Computed values

| compound | case | method | remark | quadrupole coupling C_Q of ¹⁷O [MHz] |
|---|---|---|---|---|
| amorphous form of InGaZnO4 | O atom (bonded to 1 Ga and 2 Zn; to 2 Ga and 2 Zn without the defect; 3.12 Å from the defect) at an O vacancy (charge 0; the missing O was bonded to 1 In, 1 Ga and 2 Zn; nearest metals Ga at 1.8 Å, In at 2.3 Å, Zn at 2.5 Å, Zn at 2.5 Å and Zn at 3.2 Å) | HSE06 on r2SCAN geometries | such values missed their lab check; a learned potential made the glass | -4.10 |